DFT results

1. AgIn₂ in I4/mmm, no. 139: AM05 density of states N(E) averaged over approximately E_F ± 0.2 eV 0.418 states/eV per atom, average v_F 11.72 10⁵ m/s
2. Ag3As in Pmm2, +1% biaxial strain in the (001) plane: SCAN density of states N(E) averaged over approximately E_F ± 0.2 eV 0.304 states/eV per atom, average v_F 7.461 10⁵ m/s
3. Fe2Co3Ni3 in Pmmm, +4.5% biaxial strain in the (001) plane: PBE density of states N(E) averaged over approximately E_F ± 0.2 eV 0.864 states/eV per atom, spin polarization P close to the Fermi level -63.86 %, maximum local spin moment 2.791 Bohr magnetons, strain energy E_s 30.02 meV atom⁻¹, mean in-plane normal stress in the tension-positive convention 8.530 GPa
4. ScAl₅N₆ in C2/m, no. 12: PET-OMat-S+D3(BJ) (machine-learned potential) compression modulus 266 GPa
5. Rb₄Au₇Sn₂ in R3̄m, no. 166, biaxial ε_∥ = +2.25%, (112̄0) plane: PET-OMAD-S (machine-learned potential) strain energy E_s 4.480 meV atom⁻¹, mean in-plane normal stress in the tension-positive convention 1.083 GPa
6. LaY₄As₅ in R3̄m, no. 166: SevenNet-0 (machine-learned potential) softest optical mode frequency at q = 0 (negative if unstable) 49.82 cm-1
7. GaAlBi2 in P-4m2: PET-OMat-S+D3(BJ) (machine-learned potential) (remark: without LO-TO splitting) highest Γ-point phonon frequency 296 cm-1
8. SnPN₃ in Amm2, no. 38: LDA softest optical mode frequency at q = 0 (negative if unstable) -104.8 cm-1
9. Sn₂SbS₂Cl₃ in Cmc2₁, no. 36: rev-vdW-DF2 density 3.916 g/cc, ⟨d_NN⟩ 2.644 Å, unit-cell edge length a 4.029 Å, lattice parameter b 13.84 Å, length of lattice vector c 16.11 Å, average of the 2 shortest interatomic distances from the Cl site 2.759 Å
10. Cu₂WS₂Se₂ in Fmm2, no. 42, uniaxial strain ε = +1.6% along [010]: PBE+D3(BJ) volume per atom 22 Å^3/atom
11. 4H-ZnS in P63mc, +1.5% biaxial strain in the (0001) plane: LDA effective mass of electrons 0.16 m0 [expt.: unstrained ZnS (phase not stated): electron mass = 0.28 m_e (300 K)]
12. Hf₂ZrMoN₄ in P4mm, no. 99, under an applied pressure of 2 GPa: PBE density of states N(E) averaged over approximately E_F ± 0.2 eV 0.474 states/eV per atom